Computed values

## ordered K0.5Li0.5F in C2/c
r2SCAN meta-GGA results
average volume per atom: 14 Å3/atom

## CaInF5 in C2/c
r2SCAN meta-GGA results
average volume per atom: 12 Å3/atom

## YTiSbO6 in P312
r2SCAN meta-GGA results
average volume per atom: 12 Å3/atom

## Fe5Ga in C2/m
r2SCAN meta-GGA results
average volume per atom: 12 Å3/atom